Simulation summary

When an In atom (bonded to 5 O at 2.10 to 2.28 Å) in amorphous In-Ga-Zn-O (In:Ga:Zn = 2:1:3) (sample 7, generated by quenching, no defect introduced) is calculated with LAK on r2SCAN geometries (remark: such values missed their lab check, which had only other elements; a learned potential made the glass), the ¹¹⁵In nuclear quadrupole coupling constant (C_Q) is 176 MHz.
When an In atom (bonded to 6 O; 2.83 Å from the defect) at interstitial H (charge +1; as a hydroxyl; nearest metals In at 2.5 Å, In at 2.6 Å, In at 2.7 Å, In at 2.8 Å and In at 2.9 Å) in amorphous In2O3 is calculated with r²SCAN (remark: such values missed their lab check, which had only other elements; a learned potential made the glass), the ¹¹⁵In nuclear quadrupole coupling constant (C_Q) is 138 MHz and the EFG tensor asymmetry is 0.51.
We ran LAK on r2SCAN geometries on an In atom (bonded to 5 O at 2.07 to 2.28 Å) in amorphous In-Ga oxide (In:Ga = 1:1) (defect-free, quenched sample 7) (remark: such values missed their lab check, which had only other elements; a learned potential made the glass) and found that its ¹¹⁵In nuclear quadrupole coupling constant (C_Q) is 156 MHz.
When an In atom (neighbours O at 2.07, 2.11, 2.16 and 2.20 Å; H at 1.79 Å; nearest metal In at 3.36 Å; 1.79 Å from the defect) at interstitial H (charge -1; as H on metal; nearest metals In at 1.8 Å, In at 1.9 Å, In at 3.0 Å, In at 3.1 Å and In at 3.1 Å) in indium gallium oxide (amorphous, 3 In per 1 Ga) is calculated with r²SCAN (remark: such values missed their lab check, which had only other elements; a learned potential made the glass; usually not the lowest form at this charge), the ¹¹⁵In nuclear quadrupole coupling constant (C_Q) is -133 MHz and the EFG tensor asymmetry is 0.72.
When an In atom (bonded to 6 O at 2.04 to 2.31 Å) in amorphous In-Ga-Zn-O (In:Ga:Zn = 3:2:1) (sample 4, generated by quenching, no defect introduced) is calculated with LAK on r2SCAN geometries (remark: such values missed their lab check, which had only other elements; a learned potential made the glass), the ¹¹⁵In nuclear quadrupole coupling constant (C_Q) is 104 MHz.
We ran r²SCAN on an In atom (bonded to 4 O; 3.74 Å from the defect) at an O vacancy (charge 0; the missing O was bonded to 3 In and 1 Zn; nearest metals Zn at 1.6 Å, In at 2.0 Å, In at 2.0 Å, In at 2.9 Å and In at 3.1 Å) in indium zinc oxide (amorphous, 1 In per 1 Zn) (remark: such values missed their lab check, which had only other elements; a learned potential made the glass) and found that its ¹¹⁵In nuclear quadrupole coupling constant (C_Q) is 248 MHz and its EFG tensor asymmetry is 0.19.
When an In atom (neighbours O at 2.06, 2.06, 2.07 and 2.17 Å; nearest metal Ga at 3.15 Å; 2.32 Å from the defect) at an O vacancy (charge +2; the missing O was bonded to 2 In and 1 Ga; nearest metals Ga at 2.0 Å, In at 2.3 Å, In at 2.6 Å, Ga at 2.9 Å and Ga at 3.7 Å) in indium gallium oxide (amorphous, 2 In per 1 Ga) is calculated with r²SCAN (remark: such values missed their lab check, which had only other elements; a learned potential made the glass), the ¹¹⁵In nuclear quadrupole coupling constant (C_Q) is 213 MHz and the EFG tensor asymmetry is 0.33.
When an In atom (bonded to 6 O; 3.94 Å from the defect) at an O vacancy holding one H (charge -1; as H on metal; the missing O was bonded to 4 Zn; nearest metals Zn at 1.8 Å, Zn at 1.9 Å, Zn at 2.1 Å, Zn at 2.1 Å and Ga at 3.5 Å) in amorphous In-Ga-Zn oxide (In:Ga:Zn = 5:1:6) is calculated with r²SCAN (remark: such values missed their lab check, which had only other elements; a learned potential made the glass; it may ionize in a larger cell; metals trap two of the electrons, and in HSE06 such forms are almost never as stable as charge +1), the ¹¹⁵In nuclear quadrupole coupling constant (C_Q) is 145 MHz and the EFG tensor asymmetry is 0.54.
We ran LAK on r2SCAN geometries on an In atom (bonded to 6 O at 2.15 to 2.28 Å) in amorphous In-Ga-Zn oxide (In:Ga:Zn = 3:1:1) (defect-free, quenched sample 6) (remark: such values missed their lab check, which had only other elements; a learned potential made the glass) and found that its ¹¹⁵In nuclear quadrupole coupling constant (C_Q) is -101 MHz.
We ran r2SCAN with semicore states on an In atom (bonded to 5 O at 2.07 to 2.37 Å) in indium zinc oxide (amorphous, 5 In per 1 Zn) (sample 4, generated by quenching, no defect introduced) (remark: such values missed their lab check, which had only other elements; a learned potential made the glass) and found that its ¹¹⁵In nuclear quadrupole coupling constant (C_Q) is -207 MHz.
We ran HSE06 on r2SCAN geometries on an In atom (bonded to 5 O; to 6 O without the defect; 2.48 Å from the defect) at an O vacancy (charge 0; the missing O was bonded to 3 In; nearest metals In at 1.7 Å, In at 2.3 Å, In at 2.5 Å, In at 3.0 Å and In at 3.2 Å) in amorphous In-Zn oxide (In:Zn = 2:1) (remark: such values missed their lab check, which had only other elements; a learned potential made the glass; the structure isn't a minimum in HSE06) and found that its ¹¹⁵In nuclear quadrupole coupling constant (C_Q) is -321 MHz.
When an In atom (bonded to 5 O at 2.02 to 2.22 Å) in indium gallium oxide (amorphous, 1 In per 2 Ga) (sample 3, generated by quenching, no defect introduced) is calculated with LAK on r2SCAN geometries (remark: such values missed their lab check, which had only other elements; a learned potential made the glass), the ¹¹⁵In nuclear quadrupole coupling constant (C_Q) is 337 MHz.
When an In atom (bonded to 5 O; 3.80 Å from the defect) at interstitial H (charge -1; as H on metal; nearest metals Ga at 1.6 Å, Ga at 2.1 Å, In at 3.1 Å, Ga at 3.3 Å and Ga at 3.4 Å) in amorphous In-Ga-Zn oxide (In:Ga:Zn = 1:4:1) is calculated with LAK on r2SCAN geometries (remark: such values missed their lab check, which had only other elements; a learned potential made the glass; usually not the lowest form at this charge; includes a lasting rearrangement of the glass), the ¹¹⁵In nuclear quadrupole coupling constant (C_Q) is -302 MHz.
When an In atom (bonded to 5 O; to 6 O without the defect; 2.17 Å from the defect) at an O vacancy (charge +2; the missing O was bonded to 4 In; nearest metals In at 2.2 Å, In at 2.4 Å, In at 2.5 Å, In at 2.7 Å and In at 3.6 Å) in amorphous In-Ga-Zn-O (In:Ga:Zn = 4:1:1) is calculated with HSE06 on r2SCAN geometries (remark: such values missed their lab check, which had only other elements; a learned potential made the glass), the ¹¹⁵In nuclear quadrupole coupling constant (C_Q) is 323 MHz.
We ran r2SCAN with semicore states on an In atom (bonded to 6 O at 2.15 to 2.30 Å) in indium zinc oxide (amorphous, 1 In per 5 Zn) (sample 6, generated by quenching, no defect introduced) (remark: such values missed their lab check, which had only other elements; a learned potential made the glass) and found that its ¹¹⁵In nuclear quadrupole coupling constant (C_Q) is 159 MHz.
When an In atom (with a share of the trapped electrons; neighbours O at 2.07, 2.13 and 2.18 Å; nearest metal Zn at 2.80 Å; 1.58 Å from the defect) at an O vacancy (charge 0; the missing O was bonded to 1 In, 2 Ga and 1 Zn; nearest metals In at 1.6 Å, Ga at 2.0 Å, Zn at 2.1 Å, Ga at 2.2 Å and Zn at 3.6 Å) in amorphous In-Ga-Zn-O (In:Ga:Zn = 1:3:2) is calculated with r²SCAN (remark: such values missed their lab check, which had only other elements; a learned potential made the glass), the ¹¹⁵In nuclear quadrupole coupling constant (C_Q) is -267 MHz and the EFG tensor asymmetry is 0.54.
We ran HSE06 on r2SCAN geometries on an In atom (bonded to 6 O; to 5 O without the defect; 3.78 Å from the defect) at interstitial H (charge -1; as H on metal; nearest metals Zn at 1.6 Å, Ga at 1.8 Å, Ga at 2.6 Å, Ga at 3.2 Å and In at 3.2 Å) in amorphous In-Ga-Zn-O (In:Ga:Zn = 1:2:1) (remark: such values missed their lab check, which had only other elements; a learned potential made the glass; usually not the lowest form at this charge; includes a lasting rearrangement of the glass; the sign means little, as η is near 1) and found that its ¹¹⁵In nuclear quadrupole coupling constant (C_Q) is -259 MHz.
We ran r²SCAN on an In atom (bonded to 6 O; 3.97 Å from the defect) at an O vacancy holding two H (charge 0; as two H on metals; the missing O was bonded to 2 In and 1 Ga; nearest metals Ga at 1.8 Å, In at 2.1 Å, In at 2.5 Å, Ga at 3.0 Å and Zn at 3.0 Å) in amorphous In-Ga-Zn-O (In:Ga:Zn = 2:3:1) (remark: such values missed their lab check, which had only other elements; a learned potential made the glass) and found that its ¹¹⁵In nuclear quadrupole coupling constant (C_Q) is -114 MHz and its EFG tensor asymmetry is 0.61.
We ran r2SCAN with semicore states on an In atom (bonded to 6 O at 2.09 to 2.32 Å) in amorphous In-Zn oxide (In:Zn = 1:2) (defect-free, quenched sample 5) (remark: such values missed their lab check, which had only other elements; a learned potential made the glass) and found that its ¹¹⁵In nuclear quadrupole coupling constant (C_Q) is -252 MHz.
When an In atom (bonded to 6 O; 3.08 Å from the defect) at interstitial H (charge -1; as a hydroxyl; nearest metals Zn at 2.5 Å, Zn at 2.5 Å, Zn at 2.7 Å, Ga at 2.8 Å and In at 3.1 Å) in amorphous In-Ga-Zn-O (In:Ga:Zn = 1:1:2) is calculated with HSE06 on r2SCAN geometries (remark: such values missed their lab check, which had only other elements; a learned potential made the glass; it may ionize in a larger cell; metals trap two of the electrons, and in HSE06 such forms are almost never as stable as charge +1; includes a lasting rearrangement of the glass), the ¹¹⁵In nuclear quadrupole coupling constant (C_Q) is 165 MHz.
We ran r2SCAN with semicore states on an In atom (bonded to 6 O at 2.09 to 2.28 Å) in amorphous In-Ga-Zn-O (In:Ga:Zn = 10:1:1) (sample 7, generated by quenching, no defect introduced) (remark: such values missed their lab check, which had only other elements; a learned potential made the glass) and found that its ¹¹⁵In nuclear quadrupole coupling constant (C_Q) is -211 MHz.
When an In atom (bonded to 5 O; 3.33 Å from the defect) at interstitial H (charge +1; as a hydroxyl; nearest metals In at 2.7 Å, In at 2.8 Å, In at 3.0 Å, Ga at 3.2 Å and Ga at 3.3 Å) in amorphous InGaZnO4 of low density (5.53 g/cm³) is calculated with r²SCAN (remark: such values missed their lab check, which had only other elements; a learned potential made the glass; includes a lasting rearrangement of the glass), the ¹¹⁵In nuclear quadrupole coupling constant (C_Q) is -220 MHz and the EFG tensor asymmetry is 0.68.
We ran LAK on r2SCAN geometries on an In atom (with a share of the trapped electrons; neighbours O at 2.12, 2.17, 2.25 and 2.30 Å; nearest metal In at 2.85 Å; 4.11 Å from the defect) at interstitial H (charge -1; as a hydroxyl; nearest metals Zn at 2.5 Å, In at 2.5 Å, Zn at 2.6 Å, In at 2.7 Å and Zn at 2.7 Å) in indium zinc oxide (amorphous, 1 In per 3 Zn) (remark: such values missed their lab check, which had only other elements; a learned potential made the glass; it may ionize in a larger cell; metals trap two of the electrons, and in HSE06 such forms are almost never as stable as charge +1; the sign means little, as η is near 1) and found that its ¹¹⁵In nuclear quadrupole coupling constant (C_Q) is 243 MHz and its EFG tensor asymmetry is 0.93.
When an In atom (bonded to 5 O; 3.71 Å from the defect) at an O vacancy holding one H (charge -1; as H on metal; the missing O was bonded to 2 In and 2 Zn; nearest metals In at 1.6 Å, In at 2.0 Å, Zn at 2.1 Å, Zn at 3.2 Å and Zn at 3.5 Å) in amorphous In-Ga-Zn-O (In:Ga:Zn = 5:1:3) is calculated with r²SCAN (remark: such values missed their lab check, which had only other elements; a learned potential made the glass; metals trap two of the electrons, and in HSE06 such forms are almost never as stable as charge +1; the sign means little, as η is near 1), the ¹¹⁵In nuclear quadrupole coupling constant (C_Q) is 86 MHz and the EFG tensor asymmetry is 0.98.